Compound; Space group; Functional; Calculated smallest direct gap [eV]
Sn₂HfGe₃Se₁₂; P1; hybrid DFT (HSE06); 2.145